Compound, Symmetry, System, Functional, Remark, Result
RbCoNiAl9, P-6m2, "(11-20)-oriented surface, no spin", DFT-r2SCAN, -, specific surface energy 1.30 J m-2
Ba4MgAg3, Pmm2, -, DFT-r2SCAN, -, volume 38.6 Å³/atom
Mn3Fe3Si2, R3m, -, DFT-r2SCAN, the magnetic order is undecided, net spin moment 0.00 μ_B/atom
Ta5Si3N, P63/mcm, (10-11)-oriented surface, DFT-PBEsol, -, workfunction 4.12 eV
Mg2Pd5Sb, Pbam, -, DFT-r2SCAN, -, mass density 9.15 g/cm3; energy relative to the most stable decomposition products -56 meV atom⁻¹; cohesive energy (E_coh) 3.95 eV atom⁻¹; total density of states (TDOS) at EF 0.39 per eV per atom
Nb3MnFe8, R3m, -, DFT-r2SCAN, -, net spin moment 1.68 μ_B/atom
Bi2SnTe4, R-3m, -, DFT-HSE06, -, calculated smallest valence-to-conduction band separation at the same k-point 0.85 eV
Zn2Ti3O8, P4332, -, DFT-HSE06, -, calculated band gap 4.42 eV
Ti5VRh6, Immm, (112)-oriented surface, DFT-r2SCAN, -, specific surface energy 2.27 J m-2
Ag2MgSiS4, I-42m, -, DFT-r2SCAN, -, calculated smallest valence-to-conduction band separation at the same k-point 2.07 eV
Mg3Hg2Se5, C2, -, G0W0 from r2SCAN (with r2SCAN's spin-orbit coupling added), -, calculated minimum direct band gap (G0W0+SOC) 2.33 eV; calculated offset of the smallest direct gap above the band gap in G0W0 with SOC 0.00 eV
La2ZnRhO6, P21/c, neutral O vacancy, DFT-r2SCAN, -, vacancy-induced change in total magnetic moment -2.01 μ_B
B2 HfRh, -, (211)-oriented surface, r2SCAN+rVV10, -, workfunction 3.90 eV
Ni6Pt5, P1, -, DFT-r2SCAN, -, compression modulus 216 GPa
Hf7Nb, P-6m2, no spin, DFT-r2SCAN, -, volume 21.8 Å³/atom
W3Mn3B4, Amm2, (131)-oriented surface, DFT-r2SCAN, -, specific surface energy 3.17 J m-2
pentaniobium trisilicide, I4/mcm, -, r2SCAN+rVV10, -, net spin moment 0.00 μ_B/atom
Zr8N5, R-3m, -, DFT-r2SCAN, -, enthalpy of formation -1.52 eV atom⁻¹
Sc6ZnTe2, P-62m, (10-10) surface, RPBE, -, adsorption energy of atomic hydrogen at the GGA-RPBE level -1.06 eV
Dy4GeSe3, I4/mmm, -, DFT-r2SCAN, -, volume 24.1 Å³/atom
Zr4Co2In5, P2/m, (10-3) surface, DFT-r2SCAN, -, specific surface energy 1.42 J m-2
Nb3Ga2, P4/mbm, (101)-oriented surface, DFT-r2SCAN, -, specific surface energy 2.54 J m-2
MnFeSn4, I422, -, DFT-r2SCAN, -, modulus of elasticity in shear 51 GPa; tensile modulus 122 GPa
magnesium niobate, Pbcn, Mn atom occupying a Mg lattice site, "the study of a defect (r2SCAN, against HSE06's band edges)", -, ΔEf of the defect at midgap under optimal growth conditions for its formation -0.32 eV
BiScSe, P4/nmm, "neutral Se vacancy, Se-rich", DFT-r2SCAN, -, defect formation energy 4.54 eV
GdDyC4, Cmmm, -, DFT-r2SCAN, -, mass density 7.20 g/cm3; energy relative to the most stable decomposition products 43 meV atom⁻¹; total density of states (TDOS) at EF 0.27 per eV per atom
SrMg2Ga2N4, Cm, -, "HSE06 with spin-orbit coupling where it matters, averaged at 300 K, over all directions", -, avg. mh* at the HSE06 level 2.24 m₀
ZrTa2B4, Immm, (107) surface, DFT-r2SCAN, -, specific surface energy 3.61 J m-2
TaZn3, Pm-3m, -, DFT-r2SCAN, -, compression modulus 146 GPa
Sr3Ga2O6, I4/mmm, (001) surface, DFT-r2SCAN, -, semi-local DFT electron affinity (EA) 2.42 eV; ionisation potential from a semi-local functional 4.21 eV
B2 ScPt, Pm-3m, -, r2SCAN+rVV10, -, mass density 11.37 g/cm3; cohesive energy (E_coh) 6.45 eV atom⁻¹; total density of states (TDOS) at EF 0.54 per eV per atom
LaMg4Rh2, P42/mnm, -, DFT-r2SCAN, -, net spin moment 0.00 μ_B/atom